Simulation summary

Within SevenNet-0 (machine-learned potential), LiNbO3-type ZnSnO<sub>3</sub> is found to have a formation enthalpy of -1.56 eV/atom. Ca<sub>2</sub>Co<sub>3</sub>O<sub>8</sub> in C2/m, no. 12 was studied in PBEsol, where its formation enthalpy equals -1.74 eV/atom. Within SevenNet-0+D3(BJ) (machine-learned potential), LaAlB<sub>2</sub>O<sub>6</sub> in R-3, no. 148 is found to have a formation enthalpy of -3.02 eV/atom. Within SOGGA, Zr<sub>5</sub>Te<sub>6</sub> in P-3m1, no. 164 is found to have a formation enthalpy of -0.97 eV/atom. Within LDA, Sc<sub>2</sub>Sb in P4/nmm, no. 129 (remark: doubtful: it includes the strain energy of another functional's geometry) is found to have a formation enthalpy of -0.84 eV/atom. Within TM, ZrNiSi in P4/nmm (remark: doubtful: it includes the strain energy of another functional's geometry) is found to have a formation enthalpy of -0.97 eV/atom. Lu<sub>3</sub>Sb<sub>3</sub>TeO<sub>12</sub> in P1, no. 1 was studied in MACE-MPA-0+D3(BJ) (machine-learned potential), where its formation enthalpy equals -2.44 eV/atom. Within PBEsol, Ti<sub>6</sub>InSb<sub>2</sub> in P-62m, no. 189 is found to have a formation enthalpy of -0.34 eV/atom. La<sub>2</sub>Cu<sub>7</sub>AgSi<sub>4</sub> in Cm, no. 8 was studied in r2SCAN, where its formation enthalpy equals -0.38 eV/atom. Ge5Si2C9 in Pm was studied in PET-OMat-S (machine-learned potential), where its formation enthalpy equals 0.73 eV/atom. Pd<sub>6</sub>Cu<sub>3</sub>AgSb<sub>2</sub> in Cm, no. 8 was studied in PET-OMAD-S (machine-learned potential), where its formation enthalpy equals -0.24 eV/atom. Within r2SCAN, BaMgAu2Ga in I-4m2 is found to have a formation enthalpy of -0.65 eV/atom. LuHCl in R-3m was studied in rVV10, where its formation enthalpy equals -1.46 eV/atom. Within SevenNet-l3i5 (machine-learned potential), LaSeCl in Pnma, no. 62 is found to have a formation enthalpy of -2.23 eV/atom. Within PBEsol, Ti3Ta3Ge4 in Amm2 is found to have a formation enthalpy of -0.61 eV/atom. RuIrO<sub>4</sub> in I4<sub>1</sub>md, no. 109 was studied in HSE06, where its formation enthalpy equals -0.88 eV/atom. LaO<sub>2</sub> in Immm, no. 71 was studied in BLYP (remark: doubtful: it includes the strain energy of another functional's geometry), where its formation enthalpy equals -3.02 eV/atom. Within BEEF-vdW, Pd2Cu7Sn3 in Imm2 (remark: doubtful: it includes the strain energy of another functional's geometry) is found to have a formation enthalpy of -0.08 eV/atom. Within HSE06, Tl<sub>5</sub>In<sub>3</sub>C<sub>6</sub> in Pm, no. 6 (remark: doubtful: it includes the strain energy of another functional's geometry) is found to have a formation enthalpy of 1.40 eV/atom. Nb<sub>3</sub>W<sub>3</sub>PtAl in R3, no. 146 was studied in LDA (remark: doubtful: it includes the strain energy of another functional's geometry), where its formation enthalpy equals -0.16 eV/atom. Ag<sub>3</sub>Te in I4/mmm, no. 139 was studied in PBEsol, where its formation enthalpy equals 0.04 eV/atom. CaLa<sub>2</sub>Pt<sub>2</sub> in P4/mbm, no. 127 was studied in HSE06 (remark: doubtful: it includes the strain energy of another functional's geometry), where its formation enthalpy equals -1.03 eV/atom. CaTiS<sub>3</sub> in I4/mcm, no. 140 was studied in BEEF-vdW (remark: doubtful: it includes the strain energy of another functional's geometry), where its formation enthalpy equals -1.57 eV/atom. RbNaPtC<sub>6</sub>N<sub>6</sub> in P312, no. 149 was studied in r2SCAN, where its formation enthalpy equals -0.02 eV/atom.